Simulation summary

HISS predicts that TiTaMg2 (P4/mmm) has a N(E) within ~0.2 eV of E_F of 0.405 states/eV per atom, a spin polarisation in the vicinity of the Fermi level of 8.81 % and a largest local magnetic moment (spin contribution) of 1.497 μ_B. HSEsol gives Hf2Sn (No. 65) (under biaxial strain of +2% in the (100) plane) a V/N of 21.4 A^3/atom. r2SCAN meta-GGA predicts that K2HgBr2Cl2 (C2/m) has a V/N of 31.7 A^3/atom. r2SCAN meta-GGA predicts that Nb4VZn (No. 38) has a N(E) within ~0.4 eV of E_F of 1.050 states/eV per atom, a maximum zone-centre phonon frequency ω_max of the modelled cell of 239.5 1/cm and a formation energy referenced to the Cmmm phases of V5Zn and Nb5Zn of 24.73 meV/atom.